formula, symmetry, case, method, remark, result
AgNi2IO6, R3, "+2% biaxial strain in the (0001) plane, other dimensions held", HSE06 hybrid DFT, not the ground state, largest local magnetic moment (spin contribution) 1.785 Bohr magnetons; strain energy 9.305 meV atom⁻¹; mean biaxial stress (tension positive) 6.133 GPa
InPt2Cr, P4/mmm, -, WC, -, largest local magnetic moment (spin contribution) 3.744 Bohr magnetons